First-principles data

formula, symmetry, functional, result
triclinic KAgHgBr6, P1, r2SCAN+rVV10, field gradient Vzz (Hg) -45.2 ×10²¹ V/m²; field gradient's asymmetry (Hg) 0.32; quadrupole coupling size (Hg) 423 MHz; highest NQR line (Hg) 215 MHz
tetragonal La5Cu, P4/mmm, r²SCAN, field gradient Vzz (Cu) -1.03 ×10²¹ V/m²; quadrupole coupling size (Cu) 5.47 MHz; highest NQR line (Cu) 2.74 MHz
rhombohedral CrPt2Sn4, R-3m, r²SCAN, field gradient Vzz (Pt) -3.84 ×10²¹ V/m²; field gradient's asymmetry (Pt) 0.00
tetragonal TiPdPt2, P4/mmm, r²SCAN, field gradient Vzz (Pt) -11.2 ×10²¹ V/m²; field gradient's asymmetry (Pt) 0.45
tetragonal ScHf2Pt9, P4/mmm, r²SCAN, field gradient Vzz (Hf) -0.81 ×10²¹ V/m²
La2Pt4Zn5, Fmmm, r²SCAN, field gradient Vzz (Pt) -11.0 ×10²¹ V/m²; field gradient's asymmetry (Pt) 0.91
tetragonal Hf2Au3, I4/mmm, r²SCAN, field gradient Vzz (Hf) -4.35 ×10²¹ V/m²; quadrupole coupling size (Hf) 354 MHz; highest NQR line (Hf) 75.9 MHz
orthorhombic VWIrPt, Pmmm, r²SCAN, field gradient Vzz (Ir) -7.84 ×10²¹ V/m²; field gradient's asymmetry (Ir) 0.20; quadrupole coupling size (Ir) 155 MHz; highest NQR line (Ir) 77.8 MHz; field gradient Vzz (Pt) 3.65 ×10²¹ V/m²; field gradient's asymmetry (Pt) 0.77